{"formula": "SnZn2Cs4Si", "sg": "Amm2", "xc": "HSE06", "density [g cm⁻³]": 4.004, "average nearest-neighbor distance [Å]": 3.145, "lattice constant a [Å]": 6.877, "lattice constant b [Å]": 11.91, "lattice parameter c [Å]": 8.192, "average distance from Si to its 2 nearest neighbors [Å]": 2.364}
{"formula": "TiSc2S4", "sg": "Cmmm", "xc": "HSE06", "atomic volume [Å3/atom]": 19.0}
{"formula": "ZnNiLaSi", "sg": "R3m", "case": "on the lattice of LaNiZnAl", "xc": "r2SCAN", "near-Fermi-level density of states (DOS, window half-width ≈ 0.2 eV) [states/eV per atom]": 0.668, "Fermi velocity averaged over the Fermi surface [10⁵ m/s]": 3.773, "Drude plasma energy ħω_p averaged over directions [eV]": 3.998, "basal-plane Drude plasma energy ħω_p [eV]": 4.214, "Drude ħω_p (c-axis component) [eV]": 3.526, "direction-averaged ρλ [10⁻¹⁶ Ω m²]": 14.28}
{"formula": "PdCoRuW", "sg": "Pmmm", "xc": "PBEsol+DMFT", "calculated electronic band gap [eV]": 0.00}